| formula | functional | remark | thermochemical threshold energy at 0 K [eV] |
|---|---|---|---|
| the gas-phase dissociative ionization e⁻ + Ag(PF3) → Ag + PF3⁺ + 2 e⁻ | PBE0-D3(BJ)//ωB97X-D3(BJ) | not checked against measurements | 11.31 |
| formation of the C$_2$H$_4$⁺/Ru(CO)$_2$⁻ ion pair in electron collisions with free Ru(C$_2$H$_4$)(CO)$_2$ molecules | ωB97M-V//ωB97X-D3(BJ) | not checked against measurements | 10.55 |